[MS1] Ca2HfOS3 in No. 71: conduction-band effective mass = 0.50 m_0
[PET-OMat-S (machine-learned potential)] MgPtNiZn in No. 119: formation energy from the elements = -0.5 eV per atom